Calculated properties

Compound	Space group	Theory	Result
Hf-Fe-Al compound Hf$_3$FeAl$_{12}$	P4/mmm	r²SCAN	V$_{zz}$ at the Fe nucleus 5.19 ×10²¹ V/m²; asymmetry parameter of the electric field gradient at Fe 0.20
Sr-Pd-Au-In compound SrPdAu$_4$In	I-4m2	r²SCAN	V$_{zz}$ at the Pd nucleus 1.54 ×10²¹ V/m²; asymmetry parameter of the electric field gradient at Pd 0.00; magnitude of e²qQ/h at the Pd site 24.6 MHz; frequency of the uppermost Pd NQR line 7.38 MHz; V$_{zz}$ at the In nucleus -12.2 ×10²¹ V/m²; asymmetry parameter of the electric field gradient at In 0.00
ZnCoP$_2$O$_7$	P-1	r²SCAN+U	V$_{zz}$ at the Zn nucleus 4.88 ×10²¹ V/m²; asymmetry parameter of the electric field gradient at Zn 0.70; magnitude of e²qQ/h at the Zn site 14.4 MHz; frequency of the uppermost Zn NQR line 4.00 MHz; V$_{zz}$ at the Co nucleus 9.78 ×10²¹ V/m²; asymmetry parameter of the electric field gradient at Co 0.23
La-Pd-Sn compound La$_3$Pd$_2$Sn$_4$	C2/m	r²SCAN	V$_{zz}$ at the Pd nucleus 9.22 ×10²¹ V/m²; asymmetry parameter of the electric field gradient at Pd 0.43; magnitude of e²qQ/h at the Pd site 147 MHz; frequency of the uppermost Pd NQR line 42.7 MHz